First-principles data

According to r2SCAN+rVV10, a bilayer of BiTeI (Te-Bi-I from the bottom) with its upper layer shifted 5/12 of the cell's long diagonal from AbC CaB stacking (in-plane positions lettered from the bottom up, anions as capitals, AbC AbC corresponds to 1/3) (remark: not checked against measurements) has an E_rel (reference: AbC AbC stacking) of 12.49 meV per unit cell, an interlayer distance between facing atomic planes of 3.380 Å and an electrostatic potential offset between vacuum plateaus (top minus bottom) of -802.8 mV. According to r2SCAN+rVV10, a parallel bilayer of CdI2-type ZnBr2 on SnS2 midway between AbC AbC and AbC BcA stacking (sites lettered from the bottom, anions in capitals, strained to a common lattice) (remark: not checked against measurements) has an E_rel (reference: AbC AbC stacking) of 13.59 meV per unit cell, an interlayer distance between facing atomic planes of 3.317 Å and an electrostatic potential offset between vacuum plateaus (top minus bottom) of 75.6 mV. According to optB86b-vdW, PtSSe(Se-Pt-S)/ZrS2, halfway between AbC AbC and AbC BcA, PtSSe on top and its atoms listed from the bottom (registry given bottom first, anions in caps, strained to a shared lattice constant a) (remark: not checked against measurements; sensitive to the choice of valence shells) has an E_rel (reference: AbC AbC stacking) of 29.46 meV per unit cell and an interlayer distance between facing atomic planes of 3.095 Å. At the HSE06-D3(BJ) on r2SCAN+rVV10 geometries level, a ZrSe2-supported SnSSe layer (S-Sn-Se bottom to top) in AbC BcA registry (registry given bottom first, anions in caps, strained to a shared lattice constant a) (remark: not checked against measurements; sensitive to the layer spacing, which this method didn't relax) shows an E_rel (reference: AbC AbC stacking) of 32.94 meV per unit cell. At the rev-vdW-DF2 level, a bilayer of BiTeCl (Cl-Bi-Te from the bottom) on BiTeCl (Te-Bi-Cl from the bottom) midway between AbC AbC and AbC BcA stacking (sites lettered from the bottom, anions in capitals) (remark: not checked against measurements; sensitive to the choice of valence shells) shows an E_rel (reference: AbC AbC stacking) of 21.20 meV per unit cell and an interlayer distance between facing atomic planes of 2.878 Å.